Fe4AlGaB4 [C2/m] by TPSS (remark: doubtful: it includes the strain energy of another functional's geometry) => energy of mixing from Fe2AlB2 and Fe2GaB2 in the Cmmm structure -1.672 meV/atom